{"compound": "Sn2BaP2", "space_group": "R-3m, no. 166", "method": "r2SCAN+rVV10", "energy cost of exfoliation per unit area (ΔE_exf) [meV Å⁻²]": 38.1, "exfoliation energy E_exf [meV/atom]": 115, "single-layer ionization energy (IE) [eV]": 4.84}
{"compound": "ordered AgIn0.5Ga0.5Te2", "space_group": "I-4, no. 82", "system": "In(Ag), 2a site at (0, 0, 0)", "method": "r2SCAN+rVV10 with HSE06 band edges", "zero-phonon transition energy for hole capture by the q = 0 defect [eV]": 0.69, "relaxation energy for hole capture in charge state 0 [eV]": 0.37}
{"compound": "Ni3PtSi4", "space_group": "P21/m", "system": "dilute Nb solute", "method": "r2SCAN", "remark": "it replaces Pt", "enthalpy of solution at saturation [eV]": 1.68, "volume difference relative to the pure host [Å³ per solute atom]": 3.3}
{"compound": "r-BS", "space_group": "R-3m", "system": "Se on S's site, in the growth that favours it most", "method": "r2SCAN+rVV10 with HSE06 band edges", "formation energy at the VBM for charge state 0 [eV]": 0.08}